DFT results

CCSD(T)//ωB97X-D3(BJ) predicts that gaseous AlHMe (name: hydrido(methyl)aluminium) has an adiabatic IE of 6.59 eV.